Task: estimate the r²SCAN result for oxygen-site nitrogen next to hafnium-site yttrium in ordered Hf0.5Zr0.5O2 in Pc (polar orthorhombic phase, Hf and Zr in alternate (001) planes, charge 0, at a 3-fold site of O, C1 symmetry, atom: the defect's N, with 1 O, 2 Zr, 1 Y and 1 Hf as neighbours).
Answer: highest local vibrational mode (LVM) frequency with only this atom allowed to move 701 1/cm, second-highest vibrational wavenumber from the single-atom partial Hessian (all other atoms frozen) 506 1/cm and single-atom vibrational frequency in the softest direction with all other atoms frozen 417 1/cm